Simulation summary

SnGeSeTe in Pm by rev-vdW-DF2 → formation energy from the elements -0.2 eV/atom
CuPO$_{2}$H$_{2}$ in C2/m by MACE-MPA-0+D3(BJ) (machine-learned potential) → formation energy from the elements -0.8 eV/atom
Ag$_{6}$O$_{2}$ClBr in P4/mmm by PBE+D3(BJ) (remark: doubtful: it includes the strain energy of another functional's geometry) → formation energy from the elements -0.1 eV/atom
GeZn2O3 in Cm by DFT-PBEsol → formation energy from the elements -1.3 eV/atom